Calculated properties

We ran GGA-PBEsol on CsKC8N6 in Cm (remark: doubtful) and found that its electron band mass is 3.94 m₀.

When Sc2O2S in P-3m1 is calculated with r²SCAN, the electron band mass is 0.80 m₀.

When Sn3S4Se2 in C2/m is calculated with r²SCAN+rVV10 (remark: doubtful), the electron band mass is 0.40 m₀.

When Ga2Al2N3P in Cmm2 is calculated with mTASK, the electron band mass is 0.23 m₀.